Computed values

compound & symmetry & system & theory & remark & result \\
\hline
wurtzite GaN & P63mc & P on N's site next to interstitial Ga, in its lowest form at each charge & DD-r²SCAN & not checked against measurements & lowest principal value of the elastic dipole (positive if it expands the crystal) (charge +1, Fermi level at the valence band top) 29.4 eV; middle principal value of the elastic dipole (positive if it expands the crystal) (charge +1, Fermi level at the valence band top) 40.0 eV; highest principal value of the elastic dipole (positive if it expands the crystal) (charge +1, Fermi level at the valence band top) 56.2 eV \\
wurtzite ZnO(10$\bar{1}$0) bearing 11.9 F per nm² after fluorination & - & surface Zn atom (bonded to 2 F and 3 O; 1.3 Å below the adsorbate-free surface's top heavy atom) beside reacted XeF2 (split into FXe (on O) and F (on Zn)), surface coverage 0.75 nm⁻² & PBEsol ΔSCF on r²SCAN+rVV10 geometries & its lab check passed, but had no case like this; the surface is metastable, as it has a lower form; its calibration, in a metal, may not carry over; other products may be lower & core-level Zn 2p3/2 binding energy (from the vacuum level of the adsorbate-free surface, calibrated to one measured line) 1028.13 eV \\
a free-standing (100) film of 6 cation layers cut from polar orthorhombic (Pca21) ZrO2 & - & polar axis c, with 1 × (3 O replaced by 2 N) on each face per 26 Å² cell & r²SCAN+rVV10 & not checked against measurements & surface stress along the cell's 5.06 Å edge (positive if tensile) -2.69 N/m; surface stress perpendicular to the cell's 5.06 Å edge (positive if tensile) -1.60 N/m; magnitude of the shear surface stress along the cell's 5.06 Å edge 4.55 N/m \\
β-Si$_3$N$_4$(0001) surface with 6.0 NH$_2$/nm² and 6.0 NH/nm² & - & reaction N-H* + Sb(OEt)3 → N-Sb(OEt)2* + EtOH (first ligand exchange), 1.50 nm² slab cell & r²SCAN+rVV10 & - & zero-point correction to the activation barrier (from the adsorbed state) -0.11 eV; zero-point correction to the transition-state energy (relative to the separated reactants) -0.10 eV; zero-point correction to the adsorption energy before reaction 0.00 eV; zero-point correction to the reaction energy (from the separated reactants to the separated products) 0.00 eV \\
CH$_3$ on the Al/Sc-terminated (111) surface of Al$_3$Sc at an initial N(CH$_3$)$_2$ coverage of 4.3 nm⁻² & - & simulation cell of 1.16 nm² in the surface plane & rev-vdW-DF2 & - & shortest bond from adsorbate C to surface Al 2.08 Å; shortest bond from adsorbate C to surface Sc 2.69 Å; shortest bond from adsorbate H to surface Sc 2.25 Å; longest C-H bond length within the adsorbate 1.11 Å \\
reaction Ni(PF$_3$)$_4$* → Ni(PF$_3$)$_3$* + PF$_3$* on the Ni/Si termination of NiSi(111) precovered by PF$_3$ at 1.9 per nm² & - & simulation cell of 1.54 nm² in the surface plane & rev-vdW-DF2 & - & Ni-P distance in the transition state (breaking bond) 2.35 Å; magnitude of the transition state's imaginary frequency (rigid slab) 37 cm-1; net Bader charge on the adsorbate in the transition state -0.31 e; zero-point correction to the forward barrier -0.04 eV \\
4H polytype of SiC (P6₃mc) with thallium substituted for 2.78% of its carbon atoms (1.3×10²¹ dopants per cm³) & - & neutral dopant in a periodic supercell, hexagonal site with 4 Si neighbors, undoped r2SCAN lattice parameters, 3m site symmetry, without SOC & HSE06 on r²SCAN geometries & not checked against measurements; another form is close in energy, and other methods may prefer it & magnetic moment per dopant 1 μB; magnetic moment on Tl 0.21 μB; magnetic moment on Tl's neighbors 0.19 μB \\
AlN(0001), with three F for every four top Al atoms & - & surface F atom (bonded to Al; accepting an H bond from O; level with the adsorbate-free surface's top heavy atom) beside intact adsorbed acetic acid, coverage 1.00 per nm² & r²SCAN+rVV10 & the slab has an unscreened polarization field; a bond of the surface opens & bond length F-Al 1.72 Å; hydrogen-bond length from H to its acceptor (accepted from O) 1.51 Å \\
post-reaction complex of the gas-phase silylation Ta(N(CH$_3$)$_2$)5 + SiH$_2$Cl$_2$ → Ta(N(CH$_3$)$_2$)4(SiHCl$_2$) + HN(CH$_3$)$_2$ & - & singlet state & r²SCAN-D4//ωB97X-D3(BJ) & not checked against measurements & enthalpy at 298 K relative to the separated reactants -1.5 kJ/mol \\
4H-carborundum & P6$_3$mc & phosphorus at the carbon position, 4H phase, carbon k position, net charge +1 on the defect & HSE06 (partly with r²SCAN force constants) + T-matrix & not checked against measurements; the defect's scattering is probably a little low; a charged defect's resonance can depend on the cell's size & lowest resonant phonon-scattering frequency (sharp or broad, from the scattering phase shifts) 7.5 THz \\
molybdenite (moly disulfide) & P6$_3$/mmc & complex formed by selenium at the sulfur position and an interstitial hydrogen atom, 2H polytype, at the measured lattice, charge 0, C1 symmetry, local vibrational mode: the 2nd highest of 3, a bend or wag of H across its bond to S & RPBE & - & harmonic wavenumber 578 cm-1 \\
gas-phase protolytic ligand exchange between Al(CH3)3 and (CH3)2NNH2 forming Al(CH3N(CH3)NH)(CH3)2 and CH4 & - & - & ωB97X-D3(BJ) & - & Al-N distance (new bond in the first product) 1.84 Å; Al-N Mayer bond order (new bond in the first product) 1.35; Hirshfeld charge on the Al in the first product 0.50 e; H-C distance (new bond in the second product) 1.10 Å; H-C Mayer bond order (new bond in the second product) 1.00 \\
bixbyite diindium trioxide & - & complex formed by magnesium at the indium position and nitrogen at the oxygen position, q = +2, S = 1, 6-coordinate In site, mean In–O distance 2.19 Å, near-C1 symmetry & r²SCAN on HSE06 geometries & such values missed their lab check; not corrected for spin contamination & zero-field splitting D (spin-spin part only) 35687 MHz; size of the zero-field splitting E (spin-spin part only) 246 MHz \\
amorphous In-Ga-Zn-O (In:Ga:Zn = 2:3:1) & - & Ga atom (bonded to 4 O; 3.24 Å from the defect) at an O vacancy (charge +2; the missing O was bonded to 1 In and 2 Ga; nearest metals Ga at 1.9 Å, Ga at 2.3 Å, In at 2.5 Å, In at 3.0 Å and Ga at 3.2 Å) & r²SCAN & not checked against measurements; a learned potential made the glass; without the cell's charged background, about 0.2 eV higher per unit of positive charge; with the core hole its sign may differ & initial-state Ga 1s binding-energy shift (relative to its element's mean in the defect-free film) 0.18 eV; initial-state Ga 1s binding-energy shift (relative to the same atom without the defect) 0.25 eV \\
CH$_3$C(CH)O* → CH$_2$C(CH)O* + H* on Al/Ru-terminated RuAl(110) & - & - & r²SCAN+rVV10//rev-vdW-DF2 & not checked against measurements; the slab's lower magnetic state isn't used & reaction energy (each species adsorbed separately) -0.11 eV \\
SiHI$_2$ on the Si-terminated tetragonal WSi$_2$(112) surface at an initial Br coverage of 6.4 atoms/nm² & - & simulation cell of 1.24 nm² in the surface plane & optB88-vdW//rev-vdW-DF2 & the same calculation in rev-vdW-DF2 missed its lab check on clean surfaces; the surface itself rearranges; the layer rearranges into a higher form than its reference, and a lower one may exist; an adsorbed state may be short-lived; the layer has a lower arrangement that the search missed & change in adsorption energy from the clean surface (positive if weaker) 1.13 eV \\
F-covered Si(111) & - & reaction H(g) + F* → HF(g) (abstraction by a radical) at a surface Si atom, 1.15 nm² cell & rev-vdW-DF2//r²SCAN+rVV10 & not checked against measurements & adsorption energy before reaction (negative if bound) -0.05 eV; reaction energy (from the separated reactants to the adsorbed products, before desorption) -0.64 eV; desorption energy of the gaseous product 0.25 eV \\
cubic boron nitride & - & complex formed by beryllium at the boron position and a nitrogen-site vacancy, charge state +2 & r²SCAN & - & Bader charge of N (mean over 3 atoms 1.9 Å from the defect's centre) -2.26 e; Bader charge of B (mean over 3 atoms 2.4 Å from the defect's centre) 2.18 e; Bader charge of N (mean over 3 atoms 2.7 Å from the defect's centre) -2.19 e; Bader charge of B (mean over 3 atoms 3.1 Å from the defect's centre) 2.19 e; Bader charge of N (mean over 3 atoms 3.3 Å from the defect's centre) -2.19 e \\
SiO$_2$(101) (α-cristobalite, 4.9 single silanols/nm²) & - & band of the Ti-O stretch of O bonded to Hf and Ti (one mode per cell) at the reacting site after the step Hf-O-H* + Ti(OMe)4 → Hf-O-Ti(OMe)3* + MeOH (earlier: HfCl4 binds at O-H and loses Cl as HCl, then H2O replaces the grafted group's Cl with OH, releasing HCl (three times)), lateral cell size 1.6 nm² & PBEsol & the product may have lower forms & mean length of the stretching bonds 1.788 Å \\
bare cubic TaN(100), distorted & - & C atom (bonded to 3 H and N; one of 10 alike) of intact adsorbed Ta(NMe2)5, coverage 0.65 per nm² & r²SCAN on r²SCAN+rVV10 geometries & the thin slab distorts; the surface is metastable, as it has a lower form; partly dissociated, with a bond stretched by over 18% & Bader charge of C (ground state) 0.31 e; Bader charge of C (with the core hole, counting its charge) -0.80 e; adsorbate's gain of Bader electrons with the core hole (which overstates the charge transfer) 0.53; range of the initial-state C 1s shifts over the like atoms (highest less lowest) 0.53 eV \\
a regular Ga-O bond near the interface of SiO2 on the polar faces of GaN & - & 0.0 Å into the GaN from interface 1, the Ga face, (0001), of GaN against SiO2, total charge 0, reaction: among the atoms of Ga-O + HF, a step that breaks Ga-O, Ga-F and O-H and forms Ga-F, Ga-O and O-H & r²SCAN & one path at one site in one model; may include a change elsewhere in the stack; not checked against measurements & energy of the initial state relative to the neutral site alone and HF in the gas -1.11 eV; energy of the final state relative to the neutral site alone and HF in the gas -1.76 eV \\
diamond-cubic germanium & - & sulfur-vacancy complex, at the measured lattice, charge -1, spin 1/2, about Cs symmetry, nucleus: S with 3 Ge at 2.41 Å, part of the defect, 3.84 Å from the atom with the most spin & DD-PBE0 on HSE06 geometries & probably depends on the cell's size; sensitive to the k-mesh & quadrupole coupling eQVzz/h of ³³S 23.8 MHz; net spin on the atom (in its Voronoi cell) 0.005 electrons \\
elementary step Ru(acac)3* → Ru(acac)2* + acac* on Ru(10$\bar{1}$5) with 1.2 acac nm⁻² preadsorbed & - & 1.69 nm² cell, acac: acetylacetonate & r²SCAN+rVV10//rev-vdW-DF2 & the same calculation in rev-vdW-DF2 missed its lab check on clean surfaces' barriers; the barrier may be far too high, as the path may not begin at the reactant's lowest pose & activation barrier from the adsorbed reactant 0.78 eV; energy of the transition state relative to the gas-phase reactant -4.68 eV; energy of the transition state less that on the clean surface, both relative to the gas 1.07 eV \\
aminated m-HfO$_2$(001) (3.8 μ-NH$_2$ nm⁻², 3.8 μ-OH nm⁻²) & - & surface Hf atom (bonded to 5 O and N, and to F of the adsorbate; 1.2 Å below the adsorbate-free surface's top heavy atom) beside intact adsorbed MoF6, surface coverage 0.95 nm⁻² & HSE06 ΔSCF on r²SCAN+rVV10 geometries & its lab check passed, but had no case like this; the surface is metastable, as it has a lower form; at best metastable, as a reacted form is lower; less sure for a transition metal in a compound & core-level Hf 4f7/2 binding-energy shift (relative to the substrate's own line) -0.12 eV \\